First-principles data

TaNbO5 in P2_1/m; PBEsol; shortest distance from Ta to its first shell of neighbours: 1.875 Å; longest distance from Ta to its first shell of neighbours: 2.194 Å
TaW4 in C2/m; PBEsol; shortest distance from Ta to its first shell of neighbours: 2.754 Å; longest distance from Ta to its first shell of neighbours: 2.761 Å
TaNb2P3 in Cm; PBEsol; shortest distance from Ta to its first shell of neighbours: 2.514 Å; longest distance from Ta to its first shell of neighbours: 2.526 Å
Ta2Nb2Si3Ge in Pm; PBEsol; shortest distance from Ta to its first shell of neighbours: 2.634 Å; longest distance from Ta to its first shell of neighbours: 3.230 Å